Relaxed structures from a DFT study of these cases:
- an O vacancy with added N near the interface of monoclinic HfO2(001) on amorphous SiO2
- an O vacancy near the interface of monoclinic HfO2(001) on amorphous SiO2

They can include metastable forms and reference structures, such as a clean host or a free molecule. Learned potentials proposed many of the starting structures, and made any amorphous part.

A periodic cell (Hf50NO177Si39, charge +3, net moment 2 μB), relaxed in r2SCAN:
267
Lattice="11.4649 0 0 0.1224 11.5557 0 0 0 26.6217" pbc="T T T"
O 7.977 8.827 0.037
O 10.55 1.871 0.11
O 0.555 4.123 0.149
O 2.872 8.691 0.14
O 3.517 11.406 0.123
O 6.698 5.162 0.226
N 6.321 6.341 0.307
O 1.246 6.786 0.267
O 9.691 5.391 0.353
O 0.592 9.359 0.538
O 2.806 2.343 0.599
O 7.458 0.173 0.701
Hf 5.694 11.357 0.664
Hf 10.02 9.045 0.955
Hf 3.127 6.785 1.205
Hf 0.774 2.242 1.284
Hf 9.162 0.746 1.387
Hf 4.597 3.121 1.582
Hf 8.308 4.546 1.603
Hf 11.52 5.572 1.598
Hf 2.395 10.147 1.574
Hf 6.919 7.996 1.656
O 1.198 0.333 1.796
O 8.32 2.622 1.751
O 3.68 4.936 1.849
O 5.766 9.604 1.773
O 10.568 7.337 2.036
O 10.12 10.647 2.413
O 5.4 1.397 2.466
O 0.815 3.818 2.628
O 7.745 6.222 2.589
O 3.198 8.342 2.592
O 10.792 1.713 2.74
O 6.322 3.988 2.668
O 8.53 8.668 2.696
O 1.663 6.255 2.779
O 3.859 10.899 2.819
O 9.987 4.922 2.93
O 3.438 2.799 3.245
O 5.656 7.426 3.198
O 8.139 0.551 3.289
O 1.213 9.731 3.279
Hf 7.082 2.236 3.692
Hf 4.808 9.285 3.746
Hf 0.306 11.535 3.695
Hf 2.549 4.593 3.799
Hf 9.419 7.001 3.782
Hf 3.942 0.972 4.119
Hf 8.631 10.317 4.129
Hf 10.81 3.269 4.217
Hf 6.246 5.645 4.178
Hf 1.711 7.95 4.197
O 1.901 0.743 4.441
O 6.619 9.932 4.42
O 8.793 3.022 4.473
O 4.28 5.286 4.515
O 11.198 7.44 4.585
O 5.848 1.286 5.065
O 1.272 3.601 5.141
O 8.172 5.914 5.12
O 10.519 10.541 5.061
O 3.607 8.234 5.151
O 11.104 1.477 5.335
O 6.549 3.774 5.337
O 8.925 8.374 5.342
O 2.032 6.054 5.398
O 4.359 10.697 5.354
O 3.562 2.029 5.916
O 10.441 4.442 5.871
O 5.898 6.657 5.947
O 1.31 8.959 5.925
O 8.233 11.272 5.917
Hf 1.561 1.707 6.344
Hf 6.239 10.926 6.337
Hf 8.424 4.039 6.36
Hf 3.885 6.329 6.413
Hf 10.802 8.593 6.393
Hf 9.86 0.393 6.759
Hf 5.291 2.73 6.759
Hf 0.725 5.043 6.84
Hf 7.648 7.321 6.825
Hf 3.079 9.629 6.79
O 8.945 2.228 7.116
O 6.691 9.105 7.103
O 2.118 11.418 7.052
O 4.371 4.533 7.161
O 11.301 6.848 7.258
O 6.169 1.005 7.665
O 1.613 3.32 7.725
O 10.841 10.237 7.656
O 8.528 5.62 7.759
O 3.968 7.921 7.765
O 0.062 1.25 7.947
O 4.741 10.481 7.94
O 6.973 3.59 7.978
O 2.402 5.88 8.035
O 9.303 8.163 8.011
O 8.782 0.058 8.512
O 4.24 2.41 8.538
O 1.966 9.267 8.508
O 11.091 4.669 8.593
O 6.604 6.994 8.643
Hf 7.876 1.853 8.933
Hf 1.056 11.086 8.917
Hf 3.294 4.19 9.015
Hf 5.626 8.785 8.979
Hf 10.189 6.496 9.104
Hf 4.66 0.576 9.322
Hf 0.122 2.868 9.409
Hf 9.342 9.794 9.399
Hf 7.057 5.181 9.474
Hf 2.457 7.528 9.501
O 2.666 0.234 9.675
O 7.351 9.507 9.728
O 9.599 2.41 9.867
O 5.058 4.855 9.877
O 0.495 7.049 9.943
O 11.233 10.111 10.216
O 6.558 0.829 10.26
O 1.994 3.164 10.312
O 8.938 5.358 10.391
O 4.407 7.718 10.391
O 7.3 3.276 10.538
O 5.099 10.22 10.525
O 0.422 0.977 10.553
O 2.805 5.596 10.648
O 9.655 7.924 10.693
O 4.278 1.607 11.074
O 2.086 8.815 11.111
O 8.934 10.942 11.13
O 11.217 3.848 11.253
O 6.683 6.091 11.494
Hf 2.271 1.198 11.566
Hf 9.18 3.6 11.62
Hf 7.022 10.456 11.628
Hf 4.673 5.89 11.672
Hf 11.545 8.235 11.733
Hf 6.092 2.179 11.824
Hf 3.835 9.45 11.934
Hf 10.716 11.524 11.863
Hf 1.522 4.579 12.065
O 2.993 11.123 12.346
Hf 8.357 7.013 12.411
O 7.483 8.748 12.362
O 4.971 3.843 12.504
O 1.43 6.869 12.601
O 10.952 9.811 12.715
O 9.605 1.653 12.798
O 7.187 0.655 12.887
O 2.508 2.877 12.863
O 3.993 7.667 12.993
O 0.674 0.647 13.146
O 7.573 3.058 13.055
O 9.308 4.928 13.093
O 10.43 7.059 13.14
O 5.427 10.502 13.1
O 3.242 5.369 13.292
O 4.746 1.58 13.609
Si 3.963 3.088 13.577
Si 2.691 6.871 13.619
Si 8.22 1.695 13.672
O 0.419 4.757 13.651
Si 10.546 5.585 13.937
Si 5.007 0.035 14.275
O 7.982 6.913 14.35
O 1.587 9.832 14.261
Si 0.82 11.297 14.488
O 10.769 11.025 15.048
O 3.857 3.506 15.082
O 2.303 7.419 15.085
O 3.901 11.009 15.1
O 8.183 1.675 15.287
O 6.119 0.257 15.405
O 10.389 5.463 15.528
Si 1.583 8.807 15.54
O 8.931 9.089 15.483
O 1.515 0.438 15.715
Si 8.138 7.68 15.755
O 11.49 8.617 15.887
Si 10.315 9.749 15.969
Si 6.869 1.398 16.262
Si 2.879 11.136 16.336
O 5.986 2.761 16.435
O 6.683 7.957 16.367
Si 4.593 3.608 16.511
O 2.375 9.623 16.707
O 4.75 5.194 16.77
O 8.889 6.871 16.967
Si 10.163 5.885 17.07
O 10.187 10.26 17.476
O 3.422 0.344 17.579
O 3.53 3.003 17.552
O 11.446 6.681 17.647
O 4.481 7.757 17.592
O 7.185 0.791 17.722
Si 5.99 8.359 17.757
O 2.487 6.05 17.941
Si 4.079 6.202 17.862
O 6.233 9.94 17.917
O 9.98 4.631 18.117
Si 3.082 1.713 18.395
O 1.503 1.712 18.696
Si 1.127 6.382 18.737
Si 7.011 11.096 18.743
Si 10.046 10.548 19.045
O 6.546 7.676 19.138
O 4.734 5.742 19.269
O 10.746 0.332 19.394
O 8.453 10.664 19.366
Si 10.679 4.338 19.58
O 0.63 5.127 19.632
O 3.98 1.757 19.724
O 1.342 7.669 19.679
Si 0.359 1.45 19.814
O 10.963 2.801 19.947
O 10.744 9.353 19.902
O 5.984 11.446 19.94
Si 5.998 6.423 19.994
O 7.195 5.358 20.169
Si 0.721 8.902 20.487
O 1.814 10.111 20.461
Si 4.813 0.819 20.729
O 9.712 4.869 20.767
O 1.145 0.998 21.188
Si 8.245 5.051 21.355
O 5.425 6.818 21.481
O 3.661 0.009 21.575
O 5.773 1.746 21.64
Si 2.183 11.252 21.563
O 7.703 3.692 22.116
O 5.132 4.212 22.146
O 0.529 8.494 22.062
O 8.259 6.364 22.348
Si 6.239 3.054 22.424
Si 5.074 5.756 22.635
O 1.713 10.644 23.029
O 3.68 5.964 23.4
Si 0.76 9.364 23.39
Si 7.529 6.748 23.736
O 6.168 5.905 23.83
O 6.192 2.573 24.001
O 10.803 9.834 24.002
O 7.189 8.286 24.116
O 10.218 0.766 24.339
O 11.399 3.063 24.455
O 8.314 10.541 24.514
O 1.375 8.438 24.591
O 3.699 1.624 24.74
O 2.049 4.61 24.724
O 11.063 5.625 24.75
Si 9.856 10.84 24.798
Si 3.5 5.29 24.855
O 8.464 6.186 24.918
Si 5.012 2.564 25.067
Si 0.546 4.394 25.135
Si 11.179 1.676 25.207
Si 7.322 9.468 25.213
O 4.488 4.069 25.322
Si 9.882 6.32 25.591
O 1.207 1.122 25.695
O 5.974 10.215 25.683
Si 2.819 1.181 26.017
O 3.73 6.349 26.023
O 10.342 7.795 25.994
Si 1.376 8.299 26.177
O 9.991 10.816 26.437
O 5.436 2.022 26.566

A periodic cell (Hf50NO177Si39, charge +2, net moment 1 μB), relaxed in r2SCAN:
267
Lattice="11.4649 0 0 0.1224 11.5557 0 0 0 26.6217" pbc="T T T"
O 10.671 1.712 0.019
O 0.554 4.07 0.051
O 2.817 8.621 0.096
O 7.965 8.844 0.133
O 1.114 6.741 0.2
O 3.539 11.284 0.188
O 6.215 6.203 0.448
O 0.53 9.315 0.451
O 7.352 0.334 0.556
O 9.553 5.201 0.561
O 2.853 2.293 0.668
Hf 5.67 11.162 0.764
N 5.226 6.985 0.908
Hf 7.584 4.516 1.029
Hf 9.983 8.995 0.971
Hf 3.13 6.705 1.071
Hf 9.087 0.779 1.302
Hf 0.778 2.215 1.257
O 8.25 2.762 1.632
Hf 11.484 5.532 1.607
Hf 2.378 10.057 1.572
Hf 4.519 3.156 1.661
Hf 6.959 7.823 1.669
O 1.213 0.299 1.76
O 3.526 4.87 1.858
O 5.935 9.594 1.902
O 10.586 7.317 2.002
O 5.345 1.365 2.274
O 10.078 10.684 2.357
O 7.818 6.001 2.492
O 0.891 3.747 2.576
O 6.205 4.017 2.635
O 3.246 8.295 2.574
O 10.77 1.728 2.687
O 8.602 8.623 2.748
O 1.636 6.267 2.767
O 3.888 10.845 2.778
O 8.098 0.564 3.189
O 1.196 9.705 3.244
O 10.365 5.107 3.291
O 3.506 2.825 3.401
O 5.941 7.496 3.462
Hf 7.133 2.286 3.62
Hf 0.291 11.538 3.646
Hf 2.536 4.63 3.804
Hf 9.483 6.939 3.765
Hf 4.862 9.247 3.756
Hf 3.945 0.93 4.087
Hf 8.641 10.298 4.082
Hf 10.831 3.308 4.185
Hf 6.308 5.629 4.206
Hf 1.741 7.929 4.165
O 1.909 0.72 4.403
O 8.814 3.014 4.444
O 6.644 9.989 4.446
O 4.297 5.362 4.472
O 11.219 7.53 4.571
O 5.863 1.3 4.96
O 10.524 10.529 5.016
O 1.283 3.596 5.14
O 8.208 5.903 5.138
O 3.642 8.209 5.157
O 11.126 1.437 5.31
O 6.57 3.751 5.307
O 4.376 10.679 5.34
O 2.03 6.051 5.398
O 8.94 8.367 5.38
O 3.584 1.921 5.95
O 1.348 8.955 5.915
O 8.26 11.294 5.882
O 10.463 4.325 5.973
O 5.938 6.557 6.044
Hf 1.566 1.688 6.319
Hf 6.273 10.921 6.311
Hf 8.446 4.027 6.356
Hf 3.91 6.324 6.4
Hf 10.827 8.59 6.37
Hf 9.879 0.388 6.722
Hf 5.295 2.713 6.714
Hf 0.738 5.023 6.836
Hf 7.688 7.319 6.816
Hf 3.098 9.619 6.774
O 2.114 11.399 7.04
O 8.94 2.204 7.103
O 4.334 4.488 7.112
O 6.702 9.099 7.094
O 11.299 6.827 7.236
O 6.19 1.013 7.628
O 10.859 10.245 7.637
O 1.635 3.302 7.723
O 8.556 5.61 7.767
O 3.992 7.917 7.77
O 0.076 1.252 7.939
O 4.762 10.485 7.934
O 6.983 3.596 7.96
O 2.427 5.878 8.036
O 9.332 8.161 8.036
O 8.794 0.049 8.502
O 4.285 2.414 8.543
O 1.987 9.262 8.509
O 11.143 4.679 8.63
O 6.654 7.012 8.679
Hf 7.888 1.848 8.907
Hf 1.07 11.08 8.898
Hf 3.309 4.177 8.998
Hf 5.648 8.783 8.969
Hf 10.208 6.491 9.101
Hf 4.678 0.573 9.3
Hf 0.145 2.858 9.397
Hf 9.359 9.802 9.383
Hf 7.079 5.181 9.453
Hf 2.477 7.523 9.489
O 2.683 0.239 9.662
O 7.37 9.518 9.726
O 9.613 2.415 9.849
O 5.072 4.873 9.855
O 0.511 7.064 9.936
O 6.573 0.823 10.245
O 11.245 10.104 10.208
O 2.014 3.155 10.312
O 8.954 5.348 10.387
O 4.422 7.715 10.395
O 0.439 0.969 10.548
O 7.311 3.272 10.523
O 5.116 10.216 10.522
O 2.815 5.586 10.65
O 9.669 7.903 10.725
O 4.298 1.596 11.075
O 2.101 8.811 11.115
O 8.956 10.936 11.138
O 11.238 3.83 11.264
O 6.7 6.085 11.507
Hf 2.292 1.197 11.552
Hf 9.196 3.599 11.598
Hf 7.039 10.453 11.619
Hf 4.69 5.896 11.657
Hf 0.094 8.226 11.733
Hf 6.109 2.179 11.806
Hf 3.847 9.448 11.924
Hf 10.74 11.515 11.857
Hf 1.536 4.573 12.063
O 3.008 11.123 12.343
Hf 8.374 7.013 12.411
O 7.487 8.743 12.365
O 4.989 3.845 12.497
O 1.443 6.863 12.601
O 10.994 9.811 12.721
O 9.625 1.643 12.791
O 7.199 0.655 12.88
O 2.529 2.876 12.864
O 7.594 3.057 13.041
O 4.003 7.676 13.001
O 0.701 0.662 13.144
O 9.318 4.932 13.075
O 5.441 10.505 13.102
O 10.448 7.059 13.179
O 3.261 5.373 13.297
O 4.773 1.592 13.617
Si 3.984 3.096 13.574
Si 2.703 6.874 13.619
Si 8.239 1.694 13.657
O 0.436 4.76 13.662
Si 10.549 5.568 13.943
Si 5.036 0.045 14.27
O 1.613 9.851 14.279
O 8.002 6.923 14.369
Si 0.855 11.322 14.487
O 10.802 11.064 15.048
O 3.869 3.517 15.085
O 2.306 7.43 15.086
O 3.932 11.043 15.118
O 8.208 1.68 15.276
O 6.153 0.253 15.404
O 8.983 9.123 15.425
O 10.339 5.376 15.53
Si 1.613 8.828 15.555
O 1.543 0.454 15.729
Si 8.204 7.72 15.749
O 11.525 8.674 15.951
Si 10.337 9.795 15.964
Si 6.893 1.407 16.249
O 6.009 2.769 16.409
O 6.776 8.039 16.409
Si 2.91 11.155 16.35
Si 4.618 3.612 16.506
O 2.429 9.633 16.716
O 4.808 5.191 16.783
O 9.007 6.951 16.96
Si 10.212 5.878 17.061
O 0.137 6.566 17.523
O 10.124 10.319 17.46
O 3.427 0.36 17.613
O 3.573 3.008 17.568
O 4.566 7.762 17.614
O 7.189 0.839 17.73
Si 6.047 8.429 17.779
Si 4.206 6.202 17.907
O 6.192 10.023 17.95
O 2.624 6.021 18.061
O 9.969 4.714 18.203
Si 3.087 1.735 18.419
O 1.504 1.75 18.707
Si 1.198 6.361 18.716
Si 6.994 11.167 18.772
Si 10.019 10.592 19.033
O 6.643 7.799 19.164
O 4.954 5.766 19.276
O 10.738 0.368 19.376
O 8.434 10.719 19.388
Si 10.704 4.388 19.644
O 1.31 7.705 19.591
O 0.67 5.151 19.651
Si 0.351 1.478 19.817
O 3.948 1.784 19.776
O 10.712 9.38 19.867
O 10.965 2.834 19.96
Si 6.145 6.54 20.038
O 5.995 11.549 19.989
O 7.401 5.572 20.279
Si 0.686 8.903 20.442
O 1.777 10.114 20.434
Si 4.765 0.845 20.794
O 9.816 4.91 20.901
O 1.118 0.996 21.192
Si 8.331 5.032 21.475
O 5.51 6.939 21.495
Si 2.126 11.229 21.564
O 3.73 11.543 21.591
O 5.635 1.759 21.809
O 7.727 3.586 21.957
O 5.213 4.323 21.992
O 0.493 8.449 22
Si 6.233 3.123 22.395
Si 5.01 5.831 22.554
O 8.285 6.115 22.714
O 1.62 10.594 23.006
O 3.525 6.046 23.113
Si 0.693 9.281 23.36
O 5.937 5.911 23.895
O 6.31 2.894 24.023
Si 7.397 6.546 23.995
O 10.718 9.666 23.992
O 10.371 0.592 24.293
O 1.606 4.933 24.322
O 7.27 8.12 24.291
O 11.434 2.923 24.37
Si 3.148 5.306 24.508
O 1.33 8.355 24.544
O 8.274 10.467 24.508
O 3.941 3.887 24.648
O 10.589 5.35 24.771
Si 9.833 10.741 24.784
Si 0.339 4.342 25.049
Si 11.343 1.531 25.132
Si 5.169 2.991 25.133
O 8.077 5.843 25.327
Si 7.322 9.398 25.288
O 4.42 1.524 25.399
O 1.466 1.118 25.53
O 5.936 10.072 25.73
O 3.451 6.111 25.833
Si 9.62 6.108 25.789
O 10.075 7.609 26.029
Si 3.009 1.129 26.126
Si 1.326 8.226 26.138
O 9.915 10.767 26.419
O 5.815 3.45 26.59

A periodic cell (Hf50NO177Si39, charge +2, net moment 1 μB), relaxed in r2SCAN:
267
Lattice="11.4649 0 0 0.1224 11.5557 0 0 0 26.6217" pbc="T T T"
O 7.955 8.775 0.012
O 10.607 1.882 0.1
O 2.869 8.644 0.135
O 3.525 11.337 0.118
O 0.58 4.124 0.193
N 5.121 6.873 0.209
O 1.298 6.745 0.261
O 6.208 4.247 0.351
O 2.815 2.309 0.528
O 9.658 5.309 0.473
O 0.575 9.327 0.552
O 7.489 0.162 0.681
Hf 5.711 11.364 0.686
Hf 9.962 9.021 0.952
Hf 0.824 2.233 1.295
Hf 7.842 4.435 1.263
Hf 3.152 6.808 1.29
Hf 9.178 0.754 1.399
Hf 4.77 3.182 1.429
Hf 6.766 7.889 1.527
Hf 2.4 10.134 1.571
Hf 11.496 5.553 1.66
O 1.212 0.31 1.801
O 8.329 2.617 1.794
O 3.63 4.904 1.768
O 5.798 9.586 1.793
O 10.596 7.364 2.013
O 5.465 1.404 2.377
O 7.696 6.144 2.386
O 10.121 10.61 2.407
O 0.866 3.774 2.628
O 3.212 8.345 2.618
O 8.445 8.618 2.616
O 10.814 1.704 2.75
O 6.311 3.951 2.834
O 1.685 6.256 2.814
O 3.891 10.904 2.794
O 3.526 2.821 3.221
O 10.232 5.082 3.206
O 5.714 7.429 3.248
O 8.163 0.519 3.28
O 1.246 9.735 3.298
Hf 7.142 2.227 3.71
Hf 9.42 6.971 3.707
Hf 0.321 11.533 3.701
Hf 2.594 4.549 3.767
Hf 4.837 9.293 3.753
Hf 3.967 1.014 4.057
Hf 8.64 10.262 4.091
Hf 10.831 3.306 4.21
Hf 6.275 5.628 4.166
Hf 1.707 7.94 4.215
O 1.928 0.76 4.417
O 6.63 9.942 4.425
O 8.836 3 4.509
O 4.294 5.314 4.499
O 11.176 7.514 4.563
O 5.859 1.274 5.037
O 10.524 10.519 5.05
O 1.298 3.601 5.14
O 8.177 5.905 5.072
O 3.626 8.23 5.16
O 11.137 1.446 5.346
O 8.909 8.364 5.325
O 4.371 10.693 5.348
O 6.581 3.758 5.394
O 2.038 6.055 5.416
O 3.585 2.026 5.902
O 8.251 11.259 5.896
O 10.472 4.37 5.954
O 5.917 6.627 5.972
O 1.323 8.944 5.952
Hf 1.581 1.705 6.325
Hf 6.257 10.928 6.316
Hf 8.451 4.023 6.37
Hf 3.9 6.327 6.401
Hf 10.796 8.591 6.369
Hf 9.873 0.382 6.731
Hf 5.304 2.725 6.745
Hf 0.751 5.037 6.83
Hf 7.659 7.318 6.794
Hf 3.101 9.629 6.775
O 2.131 11.415 7.043
O 8.948 2.206 7.126
O 6.699 9.099 7.096
O 4.373 4.522 7.155
O 11.297 6.835 7.237
O 10.858 10.24 7.648
O 6.187 1.007 7.656
O 1.637 3.316 7.728
O 8.547 5.626 7.748
O 3.986 7.92 7.768
O 0.08 1.252 7.95
O 4.76 10.482 7.937
O 7 3.588 8.003
O 2.423 5.883 8.044
O 9.317 8.167 8.005
O 8.793 0.045 8.506
O 4.26 2.405 8.543
O 1.997 9.273 8.515
O 11.13 4.679 8.623
O 6.628 6.993 8.65
Hf 7.895 1.843 8.928
Hf 1.072 11.085 8.899
Hf 3.309 4.185 9.004
Hf 5.647 8.778 8.964
Hf 10.208 6.493 9.084
Hf 4.68 0.57 9.309
Hf 0.144 2.862 9.397
Hf 9.361 9.795 9.377
Hf 7.077 5.178 9.459
Hf 2.477 7.529 9.482
O 2.686 0.23 9.672
O 7.371 9.499 9.726
O 9.619 2.405 9.868
O 5.077 4.856 9.873
O 0.51 7.069 9.925
O 11.247 10.104 10.208
O 6.574 0.817 10.257
O 2.013 3.153 10.315
O 8.953 5.354 10.391
O 4.422 7.709 10.393
O 0.443 0.968 10.55
O 7.319 3.268 10.544
O 5.119 10.21 10.52
O 2.818 5.585 10.646
O 9.67 7.91 10.699
O 4.3 1.594 11.078
O 2.102 8.816 11.113
O 8.951 10.938 11.126
O 11.238 3.836 11.262
O 6.701 6.088 11.503
Hf 2.293 1.188 11.553
Hf 9.2 3.596 11.61
Hf 7.043 10.443 11.616
Hf 4.692 5.889 11.656
Hf 0.1 8.232 11.719
Hf 6.114 2.171 11.814
Hf 10.733 11.516 11.846
Hf 3.848 9.444 11.922
Hf 1.542 4.567 12.053
Hf 8.388 7.006 12.388
O 7.511 8.739 12.366
O 3.016 11.12 12.356
O 4.991 3.831 12.496
O 1.448 6.862 12.586
O 10.975 9.81 12.712
O 9.625 1.641 12.796
O 7.203 0.646 12.885
O 2.526 2.865 12.862
O 4.005 7.674 13
O 0.689 0.639 13.14
O 7.592 3.051 13.057
O 9.335 4.917 13.094
O 10.459 7.051 13.144
O 5.452 10.489 13.092
O 3.266 5.366 13.282
O 4.761 1.568 13.618
Si 3.984 3.077 13.563
Si 2.705 6.864 13.605
Si 8.239 1.686 13.661
O 0.452 4.756 13.657
Si 10.572 5.575 13.935
Si 5.027 0.02 14.262
O 8.037 6.904 14.348
O 1.598 9.812 14.257
Si 0.838 11.283 14.471
O 3.885 3.515 15.067
O 2.304 7.394 15.079
O 3.932 10.973 15.094
O 10.793 11.023 15.055
O 8.202 1.663 15.28
O 6.135 0.24 15.403
O 10.41 5.433 15.533
Si 1.591 8.785 15.531
O 8.943 9.105 15.49
O 1.543 0.418 15.699
Si 8.187 7.673 15.745
O 11.498 8.607 15.893
Si 10.334 9.751 15.971
Si 6.888 1.383 16.248
Si 2.9 11.105 16.317
O 5.998 2.74 16.436
O 6.725 7.915 16.363
Si 4.607 3.589 16.499
O 2.392 9.596 16.699
O 4.783 5.167 16.788
O 8.965 6.898 16.968
Si 10.216 5.882 17.07
O 3.527 2.978 17.521
O 10.213 10.26 17.483
O 3.433 0.315 17.566
O 0.072 6.639 17.622
O 4.536 7.736 17.615
O 7.214 0.786 17.713
Si 6.042 8.351 17.743
Si 4.154 6.179 17.894
O 6.271 9.935 17.874
O 2.568 6.021 18.027
O 10.003 4.662 18.16
Si 3.079 1.688 18.364
O 1.501 1.684 18.674
Si 7.032 11.086 18.721
Si 1.179 6.367 18.758
O 6.629 7.705 19.131
Si 10.059 10.538 19.051
O 4.87 5.728 19.279
O 10.749 0.325 19.416
O 8.464 10.652 19.363
Si 10.713 4.341 19.61
O 3.971 1.738 19.694
O 0.669 5.121 19.658
O 1.354 7.665 19.693
Si 0.375 1.436 19.814
O 10.991 2.795 19.944
O 10.755 9.342 19.908
O 5.98 11.417 19.904
Si 6.105 6.459 20.004
O 7.323 5.438 20.244
Si 0.732 8.897 20.502
O 1.826 10.106 20.46
Si 4.819 0.805 20.688
O 9.786 4.852 20.84
O 1.173 0.992 21.183
Si 8.325 5.039 21.444
O 5.794 1.766 21.543
O 5.501 6.868 21.478
O 3.684 -0.001 21.558
Si 2.204 11.241 21.567
O 7.728 3.661 22.117
O 5.171 4.242 22.078
O 0.541 8.495 22.076
Si 6.244 3.048 22.374
O 8.356 6.271 22.533
Si 5.125 5.776 22.591
O 1.747 10.626 23.028
O 3.717 6.01 23.348
Si 0.772 9.364 23.411
O 6.151 5.877 23.844
O 6.139 2.523 23.923
Si 7.533 6.694 23.862
O 10.822 9.874 23.995
O 7.215 8.254 24.124
O 10.228 0.809 24.349
O 0.227 3.027 24.487
O 8.331 10.527 24.501
O 3.615 1.522 24.64
O 1.361 8.423 24.609
Si 3.586 5.302 24.78
O 10.903 5.483 24.785
Si 9.866 10.87 24.803
O 2.025 5.036 24.891
Si 4.938 2.445 24.965
O 4.346 3.953 25.13
Si 11.266 1.654 25.215
Si 0.579 4.436 25.208
O 8.315 6.117 25.156
Si 7.328 9.463 25.211
O 1.216 0.948 25.683
Si 9.812 6.225 25.718
O 5.982 10.204 25.676
Si 2.824 1.1 25.998
O 4.104 6.403 26.016
O 10.314 7.715 26.007
Si 1.355 8.265 26.204
O 5.339 1.837 26.427
O 10.001 10.812 26.432
